Simulation summary

r2SCAN gives a Zn atom (bonded to 4 O; 3.97 Å from the defect) at interstitial H (charge -1; as H on metal; nearest metals Zn at 1.7 Å, Zn at 1.7 Å, Zn at 2.8 Å, Ga at 2.8 Å and Zn at 3.1 Å) in amorphous Ga-Zn-O with Ga:Zn = 1:2 (remark: such values missed their lab check; a learned potential made the glass; usually not the lowest form at this charge) a ⁶⁷Zn quadrupolar coupling constant C_Q of -22.4 MHz and a quadrupolar asymmetry parameter ηQ of 0.54. CCSD(T)//ωB97X-D3(BJ) gives the gas-phase dissociative ionization e⁻ + BMe(OH2) → B(OH2)⁺ + CH3 + 2 e⁻ (remark: not checked against measurements) a thermodynamic threshold (T = 0 K) of 10.06 eV. harmonic transition-state theory on RPBE//rev-vdW-DF2 gives bond scission in CH3OH* to give CH3* and OH* on Rh(111) with a pre-existing CO adlayer of density 9.9 nm⁻² (supercell area of 1.01 nm²) (remark: the barrier may be too high, as the path starts above the reactants' lowest state; the reactant is unbound in this method, so this means little) a log10(k1/s⁻¹), forward step, T = 200 °C of -10.4, a log10(k1/s⁻¹), forward step, T = 300 °C of -6.3 and a log10(k1/s⁻¹), forward step, T = 400 °C of -3.3. transition-state theory on r2SCAN+rVV10 gives the reaction SiH2CH3* → SiH2* + CH3* (decomposition of an adsorbed fragment; the group's CH3 moves to a surface Si atom that is three or more bonds from its site, and its Si atom bonds to a surface Ge atom that is two bonds from its site) at the two atoms of one dimer (Si-SiH2CH3 and Si-H) on otherwise clean Si0.5Ge0.5(001)-(2×1) strained to the Si lattice constant (−2.0%) (2.36 nm² supercell) (remark: this method missed its lab check on barriers; a state with two lone dangling bonds may have a lower, spin-polarized form; one random arrangement of the alloy) a common logarithm of the rate constant in s⁻¹ for going from the path's initial state over the barrier at 400 °C of 3.0, a common logarithm of the rate constant in s⁻¹ for going from the path's initial state over the barrier at 600 °C of 5.1, a common logarithm of the rate constant in s⁻¹ for going from the path's initial state over the barrier at 800 °C of 6.4 and a common logarithm of the rate constant in s⁻¹ for going from the path's initial state over the barrier at 1000 °C of 7.3. ωB97X-D3(BJ) predicts that the gas-phase ligand exchange SiH2Cl2 + Al(CH3)3 → SiHCl2CH3 + AlH(CH3)2 has a r(Si–C) for the bond formed in the first product of 1.85 Å, a Mayer bond order between the newly bonded Si and C atoms in the first product of 1.15, a Hirshfeld stockholder charge on the first product's silicon atom of 0.36 e, a r_Al–H (new bond in product 2) of 1.59 Å, a Mayer bond order of the new Al-H bond in the second product of 0.94 and a partial atomic charge of aluminum in the second product (Hirshfeld method) of 0.55 e. HSE06 gives scandium-doped wurtzite GaN, 25% of cation sites, column-ordered along the c direction (Ga36Sc12N48 periodic cell, no epitaxial constraint, relaxed lattice) (remark: the same calculation in r2SCAN+rVV10 missed its lab check) an εxx^∞ (x ⊥ c) of 5.32 and an ε∞,∥ of 5.40. DD-PBE0 predicts that a self-trapped hole center in the peroxide configuration (q = +2) in a low-density (5.53 g/cm³) a-InGaZnO4 model (within a few angstroms of one oxygen site at the valence band top, originally bonded to gallium at 1.84 Å and zinc at 1.87 and 1.91 Å, Fermi level at the conduction band bottom, relative to the film without the defect) (remark: a learned potential made the glass; not checked against measurements, and a related check on crystals missed; one site in one model) has a defect formation energy, q = +2 of 4.41 eV. r2SCAN predicts that the complex formed by a germanium-on-silicon substitution and sodium in an interstitial position in quartz (silica) (No. 154) (net charge +1 e) (remark: such values missed their lab check) has an O 1s binding energy shift relative to defect-free bulk in the initial-state approximation (single atom 1.3 Å from the defect centre) of 1.45 eV, an O 1s binding energy shift relative to defect-free bulk in the initial-state approximation (single atom 2.1 Å from the defect centre) of 1.03 eV, an O 1s binding energy shift relative to defect-free bulk in the initial-state approximation (single atom 2.2 Å from the defect centre) of 1.04 eV, a Si 2p binding energy shift relative to defect-free bulk in the initial-state approximation (single atom 2.6 Å from the defect centre) of 1.09 eV, an O 1s binding energy shift relative to defect-free bulk in the initial-state approximation (single atom 2.6 Å from the defect centre) of 1.30 eV and an average change in oxygen 1s binding energy from its perfect-crystal value for 2 atoms 2.9 Å from the defect center (initial-state approximation) of 1.23 eV. HISS gives interstitial O in amorphous In-Zn oxide (In:Zn = 1:3) (at a site where it rests at charge 0 as a peroxide ion, with O bonded to Zn at 1.98 Å, Zn at 2.04 Å, Zn at 2.42 Å, and O bonded to Zn at 1.98 Å, Zn at 2.04 Å, Fermi level at the conduction band minimum, against ½O2) (remark: a learned potential made the glass; not checked against measurements, and a related check on crystals missed; one site in one model) a defect formation energy, q = 0 of 0.51 eV and a defect formation energy, q = -2 of -1.01 eV. ωB97M-V//ωB97X-D3(BJ) predicts that the gas-phase dissociation Y(OH) → Y + OH (remark: not checked against measurements; an atom's spin-orbit lowering may be too small) has a bond dissociation energy (BDE) at 0 K of 5.58 eV. HSE06 predicts that interstitial Pt in β-Si3N4 (P63/m) (net spin 0 μB at charge +2 and 1 μB at charge +1) (remark: the spin is unsure; a lower electronic state was found; such values missed their lab check) has an emission FWHM at 0 K for electron capture in charge state +2 of 0.64 eV. rev-vdW-DF2 predicts that breakdown of Mo(CO)2(NO) already adsorbed on molybdenum (321) into Mo(CO)2* and NO* (remark: the saddle has no imaginary mode on a rigid slab) has a molybdenum-nitrogen distance in the activated complex (bond being broken) of 3.32 Å, a net Bader charge of the adsorbate at the transition state of -3.44 e and a zero-point energy correction to the forward activation energy of -0.01 eV. r2SCAN predicts that C on N's site next to a vacancy of N in rock-salt TiN (Fm-3m) (in the lowest form on its migration path) (remark: a rival form or path lies close; not checked against measurements) has a P_min, lowest principal value of the elastic dipole tensor Pij (P > 0 for expansion) of 1.3 eV, a median of the three elastic dipole tensor eigenvalues (positive when the crystal tends to expand) of 1.5 eV and an elastic dipole tensor, max. principal value (> 0 for expansion) of 1.5 eV. LAK on r2SCAN geometries predicts that an O atom (bonded to 2 In, 1 Ga and 1 Zn; 3.03 Å from the defect) at interstitial H (charge +1; as a hydroxyl; nearest metals Ga at 2.3 Å, Ga at 2.5 Å, Ga at 2.6 Å, In at 2.7 Å and In at 3.5 Å) in amorphous In-Ga-Zn-O (In:Ga:Zn = 2:2:1) (remark: such values missed their lab check; a learned potential made the glass; includes a lasting rearrangement of the glass) has an oxygen-17 quadrupolar coupling C_Q of -3.16 MHz. HSE06 gives an O vacancy in amorphous In-Ga oxide (In:Ga = 1:1) (180-atom sample no. 4, Fermi level at the conduction band minimum, against ½O2) (remark: a learned potential made the glass; not checked against measurements) a formation energy at the most stable site in charge state 0 of 2.04 eV. r2SCAN+rVV10 gives a pseudomorphic Co overlayer on Pd(111) (overlayer coverage Θ = 1 monolayer) (remark: the program warned about an electronic state; the slab's magnetism may be an artefact) a WF of 4.70 eV, a nearest-neighbor distance from the first layer to substrate Pd of 2.54 Å, an atoms-in-molecules (AIM) charge per atom of the first layer of 0.20 e, a surface-layer spin moment per atom, magnitude, from Hirshfeld analysis of 2.16 Bohr magnetons and a top-layer d-band centroid relative to the Fermi energy of -1.66 eV. r2SCAN with half a core hole gives an O atom (of a hydroxyl; neighbours Zn at 2.13 Å (which has 4 O), In at 2.17 Å (5 O), In at 2.39 Å (5 O); H at 1.018 Å; 1.02 Å from the defect) at interstitial H (charge +1; as a hydroxyl; nearest metals In at 2.5 Å, Zn at 2.5 Å, In at 2.7 Å, In at 2.7 Å and Zn at 2.7 Å) in amorphous In-Ga-Zn-O (In:Ga:Zn = 1:1:2) (remark: such values missed their lab check; a learned potential made the glass) an O K-edge onset energy relative to that of the same atom in the defect-free cell of 1.85 eV and an O K-edge absorption centroid shift relative to the same atom without the defect of 1.23 eV. RPBE//rev-vdW-DF2 gives dissociation of adsorbed CH4 into adsorbed CH3 and an adsorbed H atom on Si-terminated IrSi(011) (axes b < a < c) an Ea from the adsorbed reactant of 1.27 eV and a TS energy vs. gas-phase reactant of 1.36 eV. RPBE//rev-vdW-DF2 predicts that the surface reaction CCHCHCHC(C)CHC_ads → CCHC(C)CHCHCC_ads + H_ads on Ru(0001) with 3.9 × 10¹⁴ cm⁻² of preadsorbed CO (supercell area of 1.02 nm²) (remark: not checked against measurements) has an energy of reaction with all species adsorbed separately of 0.59 eV. r2SCAN+rVV10 predicts that a freestanding (110)-oriented cubic fluorite CeO2 (Fm-3m) film 8 cation layers thick (1 × (O → 2 Cl) per face per cell, cell area 42 Å²) (remark: not checked against measurements; the k-mesh can miss a band edge) has an electron affinity from the bulk CBM, averaged over both surfaces of 6.47 eV. HSE06 on r2SCAN geometries gives a Ga atom (neighbours O at 1.88, 1.90, 1.90, 1.99 and 2.07 Å; nearest metal Ga at 2.91 Å; 3.92 Å from the defect) at an O vacancy (charge +1; the missing O was bonded to 3 Ga; nearest metals Ga at 1.5 Å, Ga at 1.9 Å, Ga at 2.1 Å, Ga at 3.2 Å and Ga at 3.5 Å) in amorphous In-Ga-O with In:Ga = 1:5 (remark: a learned potential made the glass; this form is never the stable one in HSE06) a Ns↑ − Ns↓ in the atom's PAW sphere of 0.002 electrons, a p contribution to the atom's net spin in its projector augmented-wave (PAW) sphere of 0.002 electrons and a l = 2 spin population in the atom's PAW augmentation sphere of 0.001 electrons. rev-vdW-DF2 predicts that a parallel heterobilayer of SnS2 on HfS2 with AbC BcA stacking (site order bottom to top, uppercase = anion, coherently strained layers) (remark: not checked against measurements) has a VB edge position relative to E_vac on the upper side of -6.645 eV and an E_CBM − E_vac (top side) of -5.527 eV. scalar-relativistic LDA predicts that a two-atom system of uncharged H and Br in free space (head-on approach along the lowest potential curve found, at the stated c.m. energy) (remark: not checked against measurements) has a r_min at 1000 eV of 0.1701 Å and a r_min at 3000 eV of 0.0887 Å. BEEF-vdW on rescaled rev-vdW-DF2 geometries predicts that outward migration of oxygen at Cu(110) (O_sub → O_ads at 1.8 atoms nm⁻², minimum-energy sites, subsurface site taken within the first 2.15 Å) has an overall barrier height excluding zero-point energy of 0.35 eV. ωB97M-V//ωB97X-D3(BJ) predicts that the gas-phase EI fragmentation AlH2(AsH3) + e⁻ → [AlH(AsH3)]⁺ + H + 2e⁻ (remark: not checked against measurements) has a thermodynamic threshold (T = 0 K) of 9.27 eV. PBE0-D3(BJ)/SMD//B3LYP-D4 gives the formation of HCl and SiFCl2(OH) from HF and SiCl3(OH) in aqueous solution (purely implicit solvation in pure water, undissociated molecules at 1 M) (remark: checked against only a few measurements; the continuum hydrates HF too weakly) a ΔG at 25 °C of -36.7 kJ/mol. transition-state theory on rev-vdW-DF2//r2SCAN+rVV10 predicts that the reaction MoO2Cl2 → MoO2Cl* + Cl* on pristine NiAl(110) (0.92 nm² periodic slab, gas held at 10 Pa) (remark: this method missed its lab check on sticking probabilities; a higher saddle may lie on the way; a structure isn't fully relaxed; the product can fall back, so it assumes a further step that takes 1 s) has a log10 of the net turnover frequency in s⁻¹ at 150 °C, neglecting competing reactions of -0.1, a log10 of the net turnover frequency in s⁻¹ at 250 °C, neglecting competing reactions of 0.0, a log10 of the net turnover frequency in s⁻¹ at 350 °C, neglecting competing reactions of 0.1 and a log10 of the net turnover frequency in s⁻¹ at 450 °C, neglecting competing reactions of 0.2. r2SCAN gives an O atom (bonded to 3 Ga; 3.42 Å from the defect) at interstitial H (charge +1; as a hydroxyl; nearest metals Zn at 2.4 Å, Ga at 2.6 Å, Ga at 2.6 Å, Zn at 2.8 Å and Zn at 2.8 Å) in amorphous Ga-Zn oxide (Ga:Zn = 5:1) (remark: not checked against measurements; a learned potential made the glass; without the cell's charged background, about 0.2 eV higher per unit of positive charge; with the core hole its sign may differ) an initial-state oxygen 1s core-electron binding energy minus its mean value in the film without defects of -0.35 eV and an O 1s binding energy shift without final-state effects, relative to the same atom in the absence of the defect of 0.12 eV. rev-vdW-DF2 gives CHC(C)O(ads) on Ir(211) (remark: this method missed its lab check) a formation energy w.r.t. CH4(g) + H2O(g) + H2(g) of 3.10 eV. one-shot HSE06 on r2SCAN+rVV10 orbitals and geometries gives a Pca2_1 HfO2 (111) slab in vacuum (2 cation layers) (polar c axis, F⁻ adsorption on the positive face and F-for-O substitution on the negative face, 1 of each per 45 Å² surface cell) (remark: not checked against measurements; the k-mesh can miss a band edge) a bulk-referenced electron affinity (positive polarization face) of 2.47 eV and an electron affinity E_vac − EC (bulk EC, surface with negative bound polarization charge) of 1.84 eV. r2SCAN+rVV10 on rescaled r2SCAN geometries predicts that H bound to the Ta vacancy in Ta2C (tantalum hemicarbide) (No. 164) (hydrogen uptake from gaseous H2 at a site bordered by 3 Ta, counting the cost of creating the vacancy by moving one Ta to its elemental phase) (remark: not checked against measurements) has an E_sol (no ZPE) of 4.44 eV and a dissolution energy with r2SCAN zero-point correction of 4.51 eV. PBEsol gives Rh on Au's site in Au (Fm-3m) (remark: this method missed its lab check) a one third of the trace of the isotropic elastic dipole tensor, Tr(P)/3 (positive if the defect expands the lattice) of -3.9 eV.